First-principles data

r²SCAN+rVV10 gives the reaction O-H* + Hf(MeCp)2Me(OMe) → O-Hf(MeCp)2Me* + MeOH (Hf(MeCp)2Me(OMe) = methoxo(methyl)bis(methylcyclopentadienyl)hafnium) at a full inhibitor layer of ethanol (bound by EtOH + OH* → C2H5O* + H2O; 5.9 per nm²), less one molecule per cell, on amorphous HfO$_{2}$ with 6.7 OH per 100 Å² of surface (1.19 nm² supercell) (remark: a spectator ligand has slipped on or left its metal; one patch of a glass that a learned potential made) a q$_{Bader}$ of the reacting H atom at the transition state of 0.62 e and a q$_{Bader}$ of the reacting Hf atom at the transition state of 2.31 e.
rev-vdW-DF2//r²SCAN+rVV10 gives the reaction O-[C5H10F3Si]* + MoCl5 → O-MoCl4* + [C5H10F3Si]Cl at a full inhibitor layer of (dimethylamino)dimethyl(3,3,3-trifluoropropyl)silane (bound by SiMe2(C2H4CF3)(NMe2) + H* → SiC5H10F3* + C2H7N; 2.1 per nm²), less one molecule per cell, on amorphous SiO2 with 4.1 OH per nm² (1.45 nm² cell) (remark: not checked against measurements; one patch of a glass that a learned potential made; the slab has a lower form) an E$_{TS}$ relative to the separated reactants of 1.49 eV, an E$_{TS}$ − E$_{IS}$, with the adsorbed state as initial state (IS) of 2.20 eV, a ΔE, separated reactants → adsorbed products of 0.38 eV and a ΔE$_{r}$ for non-interacting reactants going to non-interacting products of 0.09 eV.
transition-state theory on rev-vdW-DF2//r²SCAN+rVV10 gives the reaction WCl5 → WCl4* + Cl* at a full inhibitor layer of aniline (bound by aniline → C6H6N* + ½ H2; 2.7 per nm²) on clean tungsten (110) surface (1.48 nm² supercell, gas pressure 10 Pa) (remark: not checked against measurements; may include the layer's own decomposition; other bonds change too; the adsorbed precursor is ionized, so this holds only at about one per cell; the product can fall back, so it assumes a further step that takes 1 s; with estimated vibrations) a lg(r$_{net}$ / s⁻¹) per site, competing pathways excluded, T = 250 °C of 4.1.
transition-state theory on optB88-vdW//r²SCAN+rVV10 gives Mo(CO)6 adsorbed on a full inhibitor layer of pyrrole (bound by pyrrole → C4H4N* + ½ H2; 3.9 per nm²) on bare TiN(100) (1.78 nm² cell, gas at 10 Pa) (remark: not checked against measurements; the inhibitors move aside, over an unknown barrier; with estimated vibrations) a log10 of the equilibrium fractional coverage by the intact molecule at 250 °C, ignoring reactions of -7.9.
r²SCAN+rVV10 gives RuO4 adsorbed on a full inhibitor layer of 1-hexyne (bound by BuCCH → C6H9* + ½ H2; 6.3 per nm²) on clean ruthenium (0001) surface (1.57 nm² supercell) (remark: the adsorbed precursor is ionized, so this holds only at about one per cell) a shortest ruthenium–hydrogen distance, from the molecule to an inhibitor of 3.04 Å, a z(Ru, precursor) − z(top heavy atom, undisturbed layer) of 2.5 Å and a sum of the Bader net atomic charges over the adsorbed molecule of -0.43 e.